DFT results

When HNMe2 adsorbed on fluorinated monoclinic HfO2(-111), with 18.3 F per nm² (molecular adsorption, coverage 0.76 nm⁻²) is calculated with ωB97M-V//r²SCAN+rVV10 (remark: not checked against measurements; the surface is metastable, as it has a lower form; a bond of the surface opens), the binding energy to the surface (negative if bound) is -1.46 eV.
When the aqueous conversion of [Ta(NO2)(OH)4(H2O)] (distorted octahedral, singlet, ligand bound by 1 O) to [Ta(NO2)(OH)4] (octahedral, singlet, ligand bound by 2 O) (balanced by liquid water; ligand, in any protonation state: nitrite) is calculated with r²SCAN-D4/SMD//B3LYP-D4 with no outer waters (remark: not checked against measurements), the standard Gibbs energy change at 25 °C is 10.6 kJ/mol.
When orthorhombic dinickel silicide is calculated with r²SCAN + Boltzmann transport (remark: this method missed its lab check), the electron-phonon resistivity at 373 K along [100] is 22.3 uOhm cm, the electrical resistivity due to phonon scattering at 373 K, current along b is 21.1 uOhm cm, the ρph along the c axis at 373 K is 25.3 uOhm cm and the phonon-limited electrical resistivity at 373 K, averaged over directions is 22.7 uOhm cm.
We ran PBE0-D3(BJ)//ωB97X-D3(BJ) on the gas-phase dissociative electron attachment e⁻ + Ir(Me-amd)(C2H4)2 → Ir(Me-amd)(C2H4)⁻ + C2H4 (Me-amd: N,N'-dimethylacetamidinato) (remark: not checked against measurements) and found that its 0 K thermochemical threshold energy is 1.31 eV.
When gaseous GaC5Cl2H11O2 in the saturated vapor over solid Ga2(mmp)2Cl4 (molecular crystal, space group P21/c, 2 formula units per primitive cell) is calculated with PBE0-D4//rev-vdW-DF2 (remark: the same calculation in rev-vdW-DF2 missed its lab check on differences between like compounds; melting and decomposition are ignored; this method overstates metal-organics' vapor pressures, on average over tenfold), the yi at T_sat(1 Torr) is 0.0010.
We ran DFT (r2SCAN) on Ge on Ga's site in GaAl7N8 (space group Cm) (an ordered alloy) (remark: this charge state isn't settled) and found that its net atomic charge of Ge from Bader analysis, defect charge state +1 is 2.07 e and its net atomic charge of Ge from Bader analysis, defect charge state -1 is 0.99 e.
We ran r²SCAN-D4//ωB97X-D3(BJ) on the gas-phase dissociative electron attachment e⁻ + InMe3 → InMe2⁻ + CH3 (remark: not checked against measurements) and found that its 0 K thermochemical threshold energy is 1.25 eV.
We ran RPBE at r²SCAN's lattice on interstitial Cu adjacent to B at a substitutional site in diamond cubic silicon (space group Fd3̄m) (charge 0, C3v symmetry, local vibrational mode: the only one found about its light atoms) (remark: further local modes may be missing) and found that its vibrational wavenumber in the harmonic approximation using a cell with 64 sites and a single k point is 671 1/cm.
We ran LAK + Landauer transport on the Σ59 (7-13)[11-2] symmetric tilt grain boundary in CsCl-type IrAl (remark: the same calculation in r2SCAN missed its lab check on pure metals' clean boundaries; may not be converged) and found that its AR is 9.29 fΩ m², its mean reflection coefficient for electrons is 72.4 % and its Landauer conductance per unit area is 0.07794 ×10¹⁵ S/m².
We ran CCSD(T)//ωB97X-D3(BJ) on the CoFCl + Cl channel of gas-phase CoFCl₂ dissociation (remark: not checked against measurements) and found that its energy required to break the bond at T = 0 K is 2.00 eV.
We ran DD-PBE0 on HSE06 geometries on a Tc dopant on a Si site in alpha-quartz silica (space group P3₂21) (charge +2, spin 1/2, about C2 symmetry, nucleus: Tc with 4 O at 1.74 to 1.75 Å, part of the defect and with the most spin) (remark: transition-metal guests' couplings missed their lab check; the orbital term is left out, and may be large) and found that its axial ⁹⁹Tc hyperfine coupling b (A∥ = a + 2b) is 113 MHz.
We ran RPBE-D3//r²SCAN+rVV10 on SiCl4 adsorbed on a free monolayer of MoS2 (coverage 0.72 per nm², intact) (remark: not checked against measurements) and found that its binding energy to the surface (negative if bound) is -0.42 eV.
We ran one-shot HSE06 on r²SCAN+rVV10 orbitals and geometries on a free-standing (100) film of 8 cation layers cut from tetragonal (P42/nmc) ZrO2 (indexed on a 3.6 × 3.6 × 5.2 Å cell, with 1 × (O added as a peroxide) on each face per 37 Å² cell) (remark: not checked against measurements; it may have no barrier to the lower form; only metastable; the k-mesh can miss a band edge) and found that its E_vac − E_VBM averaged over both surfaces is 7.10 eV, its electron affinity referenced to the mean vacuum level of the two surfaces is 2.16 eV and its calculated energy gap (counting any surface states) is 4.94 eV.
We ran r²SCAN + transition-state theory with r²SCAN vibrations on lithium-on-aluminum-site plus aluminum monovacancy pair in lithium aluminide (space group Fd3̄m) (remark: this method missed its lab check on diffusion in compounds; its lowest form is Li vacancy plus 2 × Li on Al's site) and found that its log10(D_defect / cm² s⁻¹) at 300 °C is -14.3.
When an O atom (bonded to 2 In, 1 Ga and 1 Zn; 3.70 Å from the defect) at an O vacancy holding one H (charge -1; as H on metal; the missing O was bonded to 1 In, 1 Ga and 1 Zn; nearest metals Zn at 1.6 Å, Ga at 2.0 Å, In at 2.5 Å, Ga at 3.2 Å and Zn at 3.7 Å) in low-density amorphous InGaZnO₄ (4.75 g/cm³) is calculated with DFT (r2SCAN) (remark: such values missed their lab check; a learned potential made the glass; metals trap two of the electrons, and in HSE06 such forms are almost never as stable as charge +1; the sign means little, as η is near 1), the NQCC C_Q for ¹⁷O is -2.56 MHz and the electric field gradient asymmetry parameter is 0.96.
We ran CCSD(T)//PBE0-D3(BJ) on the gas-phase reaction Ti(OMe)3(OEt) → Ti(OH)(OMe)3 + C2H4 (remark: not checked against measurements) and found that its HTS − H_reactants at 298 K, single step is 266.4 kJ/mol.
When a single gas-phase pair of neutral Mo and Ir atoms (pair energy minus the sum of the isolated-atom energies, lowest state found) is calculated with scalar-relativistic MP2 (remark: not checked against measurements; lacks spin-orbit coupling, which matters here), the V(r = 1.1 Å) is 139.0 eV, the V(r = 1.2 Å) is 82.23 eV, the V(r = 1.3 Å) is 46.91 eV and the V(r = 1.4 Å) is 24.98 eV.
We ran LAK + Boltzmann transport with a constant mean free path on Ga₈Rh₃Y₃ (space group Immm) (r²SCAN geometry, a < b < c setting) (remark: not checked against measurements) and found that its [ρ(B) − ρ(0)]/ρ(0) (orbital, B ⊥ J, mean of three axes, Bλ = 100 T nm) is 4.2 %, its [ρ(B) − ρ(0)]/ρ(0) (orbital, B ⊥ J, mean of three axes, Bλ = 1000 T nm) is 90 %, its orbital contribution to the longitudinal magnetoresistance at Bλ = 100 T nm, averaged over x, y and z is 2.1 % and its orbital contribution to the longitudinal magnetoresistance at Bλ = 1000 T nm, averaged over x, y and z is 28 %.
When the reaction O-H* + Hf(NMe2)4 → O-Hf(NMe2)3* + HNMe2 (Hf(NMe2)4 = tetrakis(dimethylamido)hafnium) at a full inhibitor layer of butanethiol (bound by BuSH + OH* → C4H9S* + H2O; 3.1 per nm²) on amorphous Ta2O5 with 4.7 OH per nm² (1.27 nm² cell) is calculated with r²SCAN+rVV10 (remark: not checked against measurements; one patch of a glass that a learned potential made; the slab has a lower form), the E(adsorbed products) − E(separated reactants) is -1.83 eV and the ΔE_rxn (separated reactants → separated products) is -1.38 eV.
We ran optB88-vdW//rev-vdW-DF2 on the Mo(NH)Br adsorbate on the mixed molybdenum/nitrogen termination of beta-Mo₂N(001) (remark: the same calculation in rev-vdW-DF2 missed its lab check) and found that its formation energy ΔEf with respect to solid molybdenum and gaseous HBr, NH₃ and H₂ is -1.99 eV.
When AlMe2Cl on the clean, unpassivated RuO₂(110) surface (molecular adsorption, coverage 0.85 nm⁻²) is calculated with r²SCAN+rVV10 (remark: this method missed its lab check; partly dissociated, with a bond stretched by over 18%; the slab's magnetism is unchecked; the slab's magnetism is probably much exaggerated; counts from the monomer, though the vapour can be largely dimers; at best metastable, as a reacted form is lower in r2SCAN+rVV10), the binding energy to the surface (negative if bound) is -3.01 eV.
When the 18 Zn atoms in amorphous In-Ga-Zn oxide (In:Ga:Zn = 2:1:1) (defect-free, quenched sample 6) is calculated with LAK on r²SCAN geometries (remark: such values missed their lab check; a learned potential made the glass), the mean absolute C_Q(⁶⁷Zn) (all sites) is 24.9 MHz, the mean absolute ⁶⁷Zn C_Q of the 13 ZnO4 sites is 26.2 MHz and the mean absolute ⁶⁷Zn C_Q of the 4 ZnO5 sites is 13.5 MHz.
We ran r²SCAN+rVV10//rev-vdW-DF2 on the bond scission of adsorbed RuH(PF₃)₄ that gives RuH(PF₃)₃* and PF₃* on the Al-terminated (100) surface of RuAl (remark: the same calculation in rev-vdW-DF2 missed its lab check) and found that its activation energy (Ea) relative to the adsorbed reactant state is 1.16 eV.
We ran B2GP-PLYP-D3(BJ)//ωB97X-D3(BJ) on the gas-phase dissociative electron attachment e⁻ + HfCpF2 → HfCpF + F⁻ (remark: not checked against measurements) and found that its 0 K thermochemical threshold energy is 3.44 eV.